harmonic transition-state theory on optB88-vdW//rev-vdW-DF2 gives the reaction CH3CHCH2* → CH2CHCH2* + H* on Si-terminated IrSi(011) (axes b < a < c) precovered with 5.1 Cl per nm² (1.57 nm² cell) (remark: the same calculation in rev-vdW-DF2 missed its lab check on clean surfaces' barriers; the layer rearranges into a higher form than its reference, and a lower one may exist; any barrier to entering the layer is left out) a log₁₀ of the reaction probability per gas-surface collision at 300 °C, without blocking by the layer of -4.0.

r²SCAN on r²SCAN+rVV10 geometries predicts that an O atom (bonded to 2 O, and to Zr of the surface) of intact adsorbed O3 on bare monoclinic ZrO2(-111) (coverage 0.75 per nm²) (remark: less sure, as electrons probably drifted into a level that the hole pulls down) has a Bader charge of O with the core hole (hole charge included) of -0.04 e and a gain in QTAIM electron population of the adsorbate due to the core hole (exaggerates the charge transfer) of 0.49.